{"formula": "2H-VTe2", "xc": "r2SCAN+D4", "net spin moment [μB/atom]": 0.00}
{"formula": "Bi3AgBa5", "sg": "#193", "xc": "r2SCAN+rVV10", "net spin moment [μB/atom]": 0.00}
{"formula": "Zr4Mg3N7", "sg": "#139", "xc": "GGA-PBEsol", "net spin moment [μB/atom]": 0.00}
{"formula": "ZrMgNa2S4", "sg": "#10", "xc": "r²SCAN", "net spin moment [μB/atom]": 0.00}
{"formula": "WO2", "sg": "#194", "xc": "r2SCAN+D4", "net spin moment [μB/atom]": 0.00}
{"formula": "Ti8Hg6PbSrO24", "sg": "#148", "xc": "r²SCAN", "net spin moment [μB/atom]": 0.00}
{"formula": "Tl2Cu2SiTe4", "sg": "Ibam", "xc": "r²SCAN", "net spin moment [μB/atom]": 0.00}
{"formula": "Tb2Pd2O7", "sg": "Fd-3m", "xc": "HSE", "remark": "4f moments left out", "net spin moment [μB/atom]": 0.00}
{"formula": "Al2NaKSb8", "sg": "#6", "xc": "r2SCAN+rVV10", "net spin moment [μB/atom]": 0.00}
{"formula": "Bi6FeMn5", "sg": "#148", "xc": "r²SCAN", "net spin moment [μB/atom]": 1.88}
{"formula": "ZnPt2H", "sg": "#119", "xc": "r²SCAN", "net spin moment [μB/atom]": 0.00}
{"formula": "InCs3As2", "sg": "#61", "xc": "r2SCAN+rVV10", "net spin moment [μB/atom]": 0.00}
{"formula": "SnY3Se2", "sg": "#164", "xc": "r²SCAN", "net spin moment [μB/atom]": 0.00}
{"formula": "antiperovskite SnBa3O", "sg": "#221", "xc": "r2SCAN+rVV10", "net spin moment [μB/atom]": 0.00}
{"formula": "L12 GaFe3", "sg": "#221", "xc": "r²SCAN", "net spin moment [μB/atom]": 1.82}
{"formula": "Ti2SrBaO6", "sg": "#160", "xc": "r2SCAN+rVV10", "net spin moment [μB/atom]": 0.00}
{"formula": "Sc2BO", "sg": "Cmcm", "xc": "r²SCAN", "net spin moment [μB/atom]": 0.00}
{"formula": "SiO2", "sg": "#167", "xc": "r²SCAN", "net spin moment [μB/atom]": 0.00}
{"formula": "K2Ag2US4", "sg": "C2/m", "xc": "r²SCAN", "remark": "the magnetic order is undecided", "net spin moment [μB/atom]": 0.22}
{"formula": "ZnGeSe3", "sg": "#21", "xc": "r2SCAN+rVV10", "net spin moment [μB/atom]": 0.00}
{"formula": "pyrite-type SiN2", "xc": "r²SCAN", "net spin moment [μB/atom]": 0.00}
{"formula": "SnAg4", "sg": "#87", "xc": "r2SCAN+rVV10", "net spin moment [μB/atom]": 0.00}
{"formula": "In2MgSe2S2", "sg": "#10", "xc": "r2SCAN+rVV10", "net spin moment [μB/atom]": 0.00}
{"formula": "Pd2Bi5Ge3Sb5O30", "sg": "#5", "xc": "r2SCAN+rVV10", "net spin moment [μB/atom]": 0.00}
{"formula": "V2Al2S5", "sg": "#160", "xc": "r2SCAN+rVV10", "net spin moment [μB/atom]": 0.00}
{"formula": "InSn2TeSe2", "sg": "Imm2", "xc": "r²SCAN", "net spin moment [μB/atom]": 0.00}
{"formula": "TeO2", "sg": "#36", "xc": "r2SCAN+rVV10", "net spin moment [μB/atom]": 0.00}
{"formula": "Hf2ZrB4C", "sg": "R-3m", "xc": "r²SCAN", "net spin moment [μB/atom]": 0.00}